Simulation summary

compound & space group & case & functional & remark & mean electron effective mass [electron masses] \\
\hline
Ga2ScB3N6 & P-62m & - & r2SCAN+D3(BJ) & - & 0.39 \\
B₅AlN₄P₂ & R3 & -1% (0001) biaxial strain & GFN1-xTB (tight binding) & - & 0.75 \\
Al7P6Sb & Cm & -0.75% uniaxial strain along [010] & BEEF-vdW & doubtful & 0.34 \\
Ca₃Sc₃Sn₂TaO₁₄ & P321 & at 6 gigapascals & r2SCAN & - & 0.59 \\
ordered Ga₀.₃₇₅Al₀.₆₂₅P₀.₈₇₅As₀.₁₂₅ & R3m & -1.5% (0001) biaxial strain & PBEsol & - & 0.34 \\
YBiO₂Se & Cmcm & +2.4% (100) biaxial strain & PBEsol & doubtful & 0.50 \\
Na4K2I5Cl & C2/m & - & WC & - & 0.32 \\
ordered Cd₀.₅Zn₀.₅Te₀.₂₅S₀.₇₅ & Cm & - & PBEsol & - & 0.11 \\